Computed values

Formula, Symmetry, Case, Functional, Remark, Energy of substitution [eV]
GeSiCSn, "P6_3mc, no. 186", "In_Ge center, 1 out of 8", r²SCAN, -, 1.36
tetragonal perovskite TiPbO3, -, "In_Pb center, 1 out of 6", PET-OMat-S+D3(BJ) (machine-learned potential), -, 0.97
MoWS2Se2, "P-6m2, no. 187", "Ta_W center, 1 out of 4", DFT-LDA, doubtful: it includes the strain energy of another functional's geometry, -0.40
MoWSe2Te2, "P3m1, no. 156", "Bi_Se center (site 1 of 4), 1 out of 16", optB86b-vdW, doubtful: it includes the strain energy of another functional's geometry, 2.25
SnFeCu2S4, "Fmm2, no. 42", "Bi_Sn center, 1 out of 4", GGA-PBE, doubtful: it includes the strain energy of another functional's geometry, 0.60
GeSnO4, Cmmm, "Sb substituting for Ge, 1 in 4", r²SCAN, doubtful, 1.75
Al3InSc2N6, "P31m, no. 157", "Ge_N center (next to 3 Al and 1 In), 1 out of 18", GGA-PBEsol, -, 4.72
PtSnSe4, "P-3m1, no. 164", "Cr_Sn center, 1 out of 4", rev-vdW-DF2, -, -0.46
AlBNP, "P3m1, no. 156", "Ge_Al center, 1 out of 9", SevenNet-0+D3(BJ) (machine-learned potential), -, 1.48
Zn4TeSe3, "P-43m, no. 215", "In_Zn center, 1 out of 16", MACE-MPA-0+D3(BJ) (machine-learned potential), -, 0.63
ZrHfN2, "P-6m2, no. 187", "C_N center, 1 out of 18", GGA-PBE, -, 1.75
tetragonal ZrO2, -, "Ti_Zr center, 1 out of 8", GGA-PBE, -, 1.43